Computed values

When the reaction MoH2Cp2* → MoH2(cyclo[CCHCHCHCH])(Cp)* + H* on Si-terminated tetragonal MoSi2(112) is calculated with rev-vdW-DF2 (remark: this method puts whole depositions too far uphill), the reaction energy (each species adsorbed separately) is -1.12 eV.

When the etch step *CoI + *I → CoI2(g) (the Co is an adatom, and takes I from the terrace) on Co(0001) bearing 4.8 terrace I per nm² (0.84 nm² cell) is calculated with rev-vdW-DF2//r2SCAN+rVV10 (remark: not checked against measurements; another form of the site takes a further ligand with no barrier; other bonds change too; the open-shell product is less sure), the reaction energy (to the separated products) is 2.89 eV.